DFT (r2SCAN) gives Ca2La2MgTi3O12 [P1] an O 2p electron count per atom (filled states) of 5.0 and an occupied O 2p band center relative to the valence band maximum of -1.94 eV.
DFT (r2SCAN) predicts that CrPd9Sb2 [P4/mmm] has a Sb 5p electron count per atom (filled states) of 3.0 and a mean energy of the filled antimony 5p states measured from the Fermi level of -4.92 eV.
DFT (r2SCAN) predicts that Cu2Au8Ge [Immm] has a Cu 3d electron count per atom (filled states) of 9.8, a mean energy of the filled copper 3d states measured from the Fermi level of -2.41 eV, an Au 5d electron count per atom (filled states) of 9.7, a mean energy of the filled gold 5d states measured from the Fermi level of -4.51 eV, a Ge 4s electron count per atom (filled states) of 1.8 and a mean energy of the filled germanium 4s states measured from the Fermi level of -8.43 eV.
DFT (r2SCAN) gives CaTiGeO5 [C2/c] an O 2p electron count per atom (filled states) of 5.0 and an occupied O 2p band center relative to the valence band maximum of -2.15 eV.
r2SCAN+rVV10 gives Ca4C3S [R3m] a C 2p electron count per atom (filled states) of 3.5, a S 3p electron count per atom (filled states) of 5.4 and a mean energy of the filled sulfur 3p states measured from the Fermi level of -4.32 eV.
DFT (r2SCAN) gives VCo2Ni8 [C2/m] a V 3d electron count per atom (filled states) of 3.9, a mean energy of the filled vanadium 3d states measured from the Fermi level of -2.74 eV, a Co 3d electron count per atom (filled states) of 7.7, a mean energy of the filled cobalt 3d states measured from the Fermi level of -2.96 eV, a Ni 3d electron count per atom (filled states) of 8.8 and a mean energy of the filled nickel 3d states measured from the Fermi level of -2.34 eV.
DFT (r2SCAN) gives CdSnGeO5 [C2/c] a Ge 4s electron count per atom (filled states) of 0.5, an occupied Ge 4s band center relative to the valence band maximum of -6.98 eV, a Ge 4p electron count per atom (filled states) of 1.0, an occupied Ge 4p band center relative to the valence band maximum of -3.84 eV, an O 2p electron count per atom (filled states) of 5.1 and an occupied O 2p band center relative to the valence band maximum of -2.19 eV.
r2SCAN+rVV10 predicts that La4RhPtTe2 [P2/m] has a La 5d electron count per atom (filled states) of 2.0, a mean energy of the filled lanthanum 5d states measured from the Fermi level of -2.56 eV, a La 4f electron count per atom (filled states) of 0.2, a mean energy of the filled lanthanum 4f states measured from the Fermi level of -2.24 eV, a Rh 4d electron count per atom (filled states) of 8.4 and a mean energy of the filled rhodium 4d states measured from the Fermi level of -2.39 eV.
DFT (r2SCAN) gives CaRu2Si2 [Fddd] a Ru 4d electron count per atom (filled states) of 7.7, a mean energy of the filled ruthenium 4d states measured from the Fermi level of -2.41 eV, a Si 3p electron count per atom (filled states) of 2.8 and a mean energy of the filled silicon 3p states measured from the Fermi level of -3.24 eV.
DFT (r2SCAN) gives Ba2PtAuIn4 [Amm2] an In 5s electron count per atom (filled states) of 1.4, a mean energy of the filled indium 5s states measured from the Fermi level of -5.35 eV, an In 5p electron count per atom (filled states) of 2.4 and a mean energy of the filled indium 5p states measured from the Fermi level of -2.61 eV.
DFT (r2SCAN) predicts that orthorhombic perovskite BaHfS3 has a Ba 5p electron count per atom (filled states) of 6.0, an occupied Ba 5p band center relative to the valence band maximum of -11.91 eV, a Hf 5d electron count per atom (filled states) of 2.7, a S 3p electron count per atom (filled states) of 4.9 and an occupied S 3p band center relative to the valence band maximum of -1.93 eV.
DFT (r2SCAN) predicts that Y12Co5Sn [Immm] has a Sn 5p electron count per atom (filled states) of 3.3 and a mean energy of the filled tin 5p states measured from the Fermi level of -2.09 eV.
DFT (r2SCAN) gives TaPd3Au2 [Cmmm] a Ta 5d electron count per atom (filled states) of 3.7, a mean energy of the filled tantalum 5d states measured from the Fermi level of -3.76 eV, a Pd 4d electron count per atom (filled states) of 9.3, a mean energy of the filled palladium 4d states measured from the Fermi level of -3.58 eV, an Au 5d electron count per atom (filled states) of 9.6 and a mean energy of the filled gold 5d states measured from the Fermi level of -5.12 eV.
DFT (r2SCAN) gives Ca2Pt4GeSb3 [P-4m2] a Pt 5d electron count per atom (filled states) of 9.2, a mean energy of the filled platinum 5d states measured from the Fermi level of -3.73 eV, a Ge 4s electron count per atom (filled states) of 1.6, a mean energy of the filled germanium 4s states measured from the Fermi level of -8.54 eV, a Ge 4p electron count per atom (filled states) of 2.9 and a mean energy of the filled germanium 4p states measured from the Fermi level of -3.64 eV.
r2SCAN+rVV10 gives Y6GaTe5 [C2/m] a Te 5s electron count per atom (filled states) of 1.6, a mean energy of the filled tellurium 5s states measured from the Fermi level of -12.70 eV, a Te 5p electron count per atom (filled states) of 4.5 and a mean energy of the filled tellurium 5p states measured from the Fermi level of -4.35 eV.
DFT (r2SCAN) gives Ba3Lu2WO9 [P-3m1] a W 5d electron count per atom (filled states) of 3.1, an occupied W 5d band center relative to the valence band maximum of -4.73 eV, an O 2p electron count per atom (filled states) of 5.1 and an occupied O 2p band center relative to the valence band maximum of -2.28 eV.
DFT (r2SCAN) predicts that La3Ge5 [P-62c] has a La 5d electron count per atom (filled states) of 2.2, a mean energy of the filled lanthanum 5d states measured from the Fermi level of -2.16 eV, a La 4f electron count per atom (filled states) of 0.2, a mean energy of the filled lanthanum 4f states measured from the Fermi level of -1.61 eV, a Ge 4s electron count per atom (filled states) of 1.3 and a mean energy of the filled germanium 4s states measured from the Fermi level of -8.46 eV.
DFT (r2SCAN) gives Mg4Ir2GaSi [P-6m2] an Ir 5d electron count per atom (filled states) of 8.4, a mean energy of the filled iridium 5d states measured from the Fermi level of -2.78 eV, a Ga 4s electron count per atom (filled states) of 1.4, a mean energy of the filled gallium 4s states measured from the Fermi level of -6.89 eV, a Ga 4p electron count per atom (filled states) of 2.8 and a mean energy of the filled gallium 4p states measured from the Fermi level of -3.27 eV.
r2SCAN+rVV10 gives Ba6AsP2N [P21/c] a P 3p electron count per atom (filled states) of 4.8, an occupied P 3p band center relative to the valence band maximum of -1.07 eV, a N 2p electron count per atom (filled states) of 4.8 and an occupied N 2p band center relative to the valence band maximum of -0.81 eV.
DFT (r2SCAN) gives Ba2PtAu3In4 [P-4m2] a Ba 5p electron count per atom (filled states) of 6.0, a mean energy of the filled barium 5p states measured from the Fermi level of -13.79 eV, a Pt 5d electron count per atom (filled states) of 9.2, a mean energy of the filled platinum 5d states measured from the Fermi level of -2.80 eV, an Au 5d electron count per atom (filled states) of 9.6 and a mean energy of the filled gold 5d states measured from the Fermi level of -4.76 eV.
r2SCAN+rVV10 predicts that La6RuIr2Cl3 [C2/m] has an Ir 5d electron count per atom (filled states) of 8.0, a mean energy of the filled iridium 5d states measured from the Fermi level of -2.74 eV, a Cl 3p electron count per atom (filled states) of 5.4 and a mean energy of the filled chlorine 3p states measured from the Fermi level of -6.12 eV.
DFT (r2SCAN) predicts that Fe9Ge [C2/m] has a Fe 3d electron count per atom (filled states) of 6.8, a mean energy of the filled iron 3d states measured from the Fermi level of -2.37 eV, a Ge 4s electron count per atom (filled states) of 1.5, a mean energy of the filled germanium 4s states measured from the Fermi level of -9.92 eV, a Ge 4p electron count per atom (filled states) of 3.4 and a mean energy of the filled germanium 4p states measured from the Fermi level of -4.54 eV.
r2SCAN+rVV10 gives CsLaIn2Cl6 [R3] a Cs 5p electron count per atom (filled states) of 6.0, an occupied Cs 5p band center relative to the valence band maximum of -7.26 eV, a La 5d electron count per atom (filled states) of 1.5, a La 4f electron count per atom (filled states) of 0.2, an occupied La 4f band center relative to the valence band maximum of -2.12 eV and an In 5s electron count per atom (filled states) of 1.9.
DFT (r2SCAN) gives Y2CTe [P63/mmc] an Y 4d electron count per atom (filled states) of 1.9, a C 2p electron count per atom (filled states) of 3.4, a mean energy of the filled carbon 2p states measured from the Fermi level of -1.59 eV, a Te 5s electron count per atom (filled states) of 1.6, a mean energy of the filled tellurium 5s states measured from the Fermi level of -11.48 eV and a Te 5p electron count per atom (filled states) of 4.6.
DFT (r2SCAN) predicts that BiSc6S3 [P2_1/m] has a Bi 6s electron count per atom (filled states) of 1.7, a mean energy of the filled bismuth 6s states measured from the Fermi level of -11.44 eV, a Bi 6p electron count per atom (filled states) of 3.9, a mean energy of the filled bismuth 6p states measured from the Fermi level of -3.08 eV, a Sc 3d electron count per atom (filled states) of 2.0 and a mean energy of the filled scandium 3d states measured from the Fermi level of -2.16 eV.
DFT (r2SCAN) gives SrSiN2 [P21/c] a Si 3p electron count per atom (filled states) of 1.1, an occupied Si 3p band center relative to the valence band maximum of -4.41 eV, a N 2p electron count per atom (filled states) of 4.6 and an occupied N 2p band center relative to the valence band maximum of -2.66 eV.
DFT (r2SCAN) gives Ag4ZnGa [Pnma] an Ag 4d electron count per atom (filled states) of 9.8, a mean energy of the filled silver 4d states measured from the Fermi level of -5.22 eV, a Zn 3d electron count per atom (filled states) of 10, a mean energy of the filled zinc 3d states measured from the Fermi level of -7.74 eV, a Ga 4s electron count per atom (filled states) of 1.4 and a mean energy of the filled gallium 4s states measured from the Fermi level of -6.51 eV.
r2SCAN+rVV10 predicts that La6InSb2Te3 [C2/m] has a La 5d electron count per atom (filled states) of 2.1, a mean energy of the filled lanthanum 5d states measured from the Fermi level of -2.47 eV, a La 4f electron count per atom (filled states) of 0.1, a mean energy of the filled lanthanum 4f states measured from the Fermi level of -1.93 eV, an In 5s electron count per atom (filled states) of 1.2 and a mean energy of the filled indium 5s states measured from the Fermi level of -4.97 eV.
r2SCAN+U predicts that Ba3Fe2PdO9 [P-3m1] has a Ba 5p electron count per atom (filled states) of 5.9, a mean energy of the filled barium 5p states measured from the Fermi level of -9.97 eV, a Fe 3d electron count per atom (filled states) of 5.7, a mean energy of the filled iron 3d states measured from the Fermi level of -5.71 eV, a Pd 4d electron count per atom (filled states) of 7.8 and a mean energy of the filled palladium 4d states measured from the Fermi level of -3.86 eV.
DFT (r2SCAN) predicts that ordered LiTa0.5Nb0.5IrAl [P-4m2] has a Ta 5d electron count per atom (filled states) of 4.0, an occupied Ta 5d band center relative to the valence band maximum of -2.66 eV, a Nb 4d electron count per atom (filled states) of 4.3, an occupied Nb 4d band center relative to the valence band maximum of -2.56 eV, an Ir 5d electron count per atom (filled states) of 7.9 and an occupied Ir 5d band center relative to the valence band maximum of -3.57 eV.
DFT (r2SCAN) predicts that NiAsSe [Pca2_1] has a Ni 3d electron count per atom (filled states) of 8.7, a mean energy of the filled nickel 3d states measured from the Fermi level of -2.59 eV, an As 4s electron count per atom (filled states) of 1.8, a mean energy of the filled arsenic 4s states measured from the Fermi level of -11.21 eV, an As 4p electron count per atom (filled states) of 3.3 and a mean energy of the filled arsenic 4p states measured from the Fermi level of -4.08 eV.
DFT (r2SCAN) predicts that K3Sr(BO3)2 [P-3m1] has a K 3p electron count per atom (filled states) of 6.0, a mean energy of the filled potassium 3p states measured from the Fermi level of -12.51 eV, a B 2p electron count per atom (filled states) of 1.0, a mean energy of the filled boron 2p states measured from the Fermi level of -3.97 eV, an O 2p electron count per atom (filled states) of 5.0 and a mean energy of the filled oxygen 2p states measured from the Fermi level of -2.43 eV.